DFT results

Hf₀.₅Zr₀.₅O₂ in the antipolar Pbca structure, dual-substituted on the cation sublattice with 3.12% Ba and 6.25% Ta, zero stress, one Zr₁₅Hf₁₄Ta₂BaO₆₄ special quasirandom structure (SQS) / r2SCAN+rVV10 / average Bader charge of Ta 3.03 e / average Bader charge of Hf 2.73 e / average Bader charge of Zr 2.69 e / average Bader charge of Ba 1.54 e / average Bader charge of O -1.34 e